Calculated properties

Formula & Space group & Theory & Bulk modulus K [GPa] \\
\hline
BaGa2Ir & P63/mmc, #194 & SevenNet-l3i5 (machine-learned potential) & 80 \\